- a single Ru adatom at a close-packed step of V(110): transition-state theory on r2SCAN+rVV10 with PBEsol's prefactor (remark: this method missed its lab check on barriers) intralayer hop rate per path on the terrace, 25 °C 9.6e+06 s⁻¹, intralayer hop rate per path on the terrace, 100 °C 1.1e+08 s⁻¹, intralayer hop rate per path on the terrace, 250 °C 1.7e+09 s⁻¹, intralayer hop rate per path on the terrace, 400 °C 8.1e+09 s⁻¹
- SiO$_2$ on Si$_{0.75}$Ge$_{0.25}$(110) with the in-plane lattice parameter of the Si$_{0.75}$Ge$_{0.25}$ fixed to that of Si, Si dangling bond (backed by three Si, a centre of the Pb family) with B in place of the Si near the interface, located in Si$_{0.75}$Ge$_{0.25}$, interface 2 at a distance of 0.8 Å: HISS (remark: one site in one model; the same calculation in HSE06 missed its lab check) ε(0/-1) − E$_{VBM}$, Si$_{0.75}$Ge$_{0.25}$ 1.12 eV
- non-crystalline SnO$_2$, reaction Sn-O + NH3 → Sn-NH2 + H-O of one molecule with one Sn-O bond, 3-bond average, typical sites: PBE0-D3(BJ) on r2SCAN+rVV10 geometries (remark: barely checked against measurements; a learned potential made the glass; probably about 0.2 eV too low, to judge by coupled cluster on molecules; the search is unsure in glasses with a metal; at some sites the attacked bond doesn't fully break; at some sites it includes a lasting rearrangement of the glass) saddle-point energy (isolated molecule + pristine glass taken as zero) 2.49 eV
- gaseous MoCl3Br, name: bromotrichloromolybdenum: G0W0@ωB97X-D3(BJ)//ωB97X-D3(BJ) (remark: not checked against measurements) binding energy of occupied level 7 counted down from the HOMO, degenerate levels counted once 13.1 eV, binding energy of occupied level 8 counted down from the HOMO, degenerate levels counted once 13.1 eV, binding energy of occupied level 9 counted down from the HOMO, degenerate levels counted once 13.4 eV, binding energy of occupied level 10 counted down from the HOMO, degenerate levels counted once 13.9 eV, binding energy of occupied level 11 counted down from the HOMO, degenerate levels counted once 14.0 eV, binding energy of occupied level 12 counted down from the HOMO, degenerate levels counted once 24.4 eV
- a single Co adatom on bare wurtzite ZnO(10-10): DFT-PBEsol (remark: the same calculation in r2SCAN+rVV10 missed its lab check on metal adatoms; functionals disagree on its spin) adatom adsorption energy, E$_{ads}$ = E(slab+atom) − E(slab) − E(atom) -3.033 eV
- monoclinic O$_2$Zr (P2$_1$/c), substitutional carbon on the oxygen site next to substitutional yttrium on the zirconium site, global-minimum configuration found for each charge state: DFT-HSE06 (remark: the supercell may bias an open shell's anisotropy; a charge isn't stable at this strain; not checked against measurements) (+2/0) charge transition level above the VBM at +1.5% hydrostatic volume change 3.186 eV
- single Ge interstitial in silicon-rich amorphous SiN:H with 13% H content, averaged over the lowest-energy site in each cell: r2SCAN+rVV10 on r2SCAN geometries (remark: not checked against measurements; the glass is a bond-switching model; a charge between them is left out, as it didn't stay on the guest; inside a band) E(+4/+2) - E$_{VBM}$ -0.68 eV
- RuO2 (P42/mnm), F trapped at a vacancy of Ru: DFT-r2SCAN (remark: not checked against measurements; run without spin, though r2SCAN would give the crystal moments) log₁₀(N$_{vac}$/N$_{host}$) for a trapped F fraction of 0.5 at T = 100 °C -29.2, log₁₀(N$_{vac}$/N$_{host}$) for a trapped F fraction of 0.5 at T = 400 °C -16.1, log₁₀(N$_{vac}$/N$_{host}$) for a trapped F fraction of 0.5 at T = 800 °C -10.0